1. trigonal In4Ga4SiP5Sb2 (space group No. 156), far configuration: r2SCAN+rVV10 computed HOMO-LUMO gap 0.000 eV
2. trigonal Ge3Si (space group No. 156), As_Si (site 1 of 4), 1/12 substitution: DFT (LDA) (remark: doubtful: it includes the strain energy of another functional's geometry) substitutional energy 0.5 eV
3. Nb3Cr (space group Fm-3m), (110) surface, 6.7 Å film: r2SCAN+SOC (remark: doubtful) average DOS within approximately ±0.2 eV of the Fermi level 1.281 states/eV per atom
4. H6InGaN2F6 (space group Cm): PBEsol+D3(BJ) formation energy from the elements -1.7 eV per atom
5. tetragonal FeNiCu2 (space group No. 99), (110) surface, 7.1-Å-thick slab: DFT (LDA) average DOS within approximately ±0.2 eV of the Fermi level 0.855 states/eV per atom, spin polarization ratio near the Fermi energy -51.38 %, maximum local spin moment 2.814 μB
6. monoclinic Ag2TeS3 (space group No. 9): LAK computed maximum gap around the Fermi energy 2.011 eV, computed HOMO-LUMO gap 2.011 eV
7. cubic Cu7Si (space group No. 225), Ga_Si, 1/4 substitution: r2SCAN+SOC average DOS within approximately ±0.4 eV of the Fermi level 0.271 states/eV per atom
8. yavapaiite-type SrGeP2O8 (space group No. 12), Sn_P, 1/8 substitution: DFT-PBEsol M_tot per cell 1 μB, maximum local spin moment 0.472 μB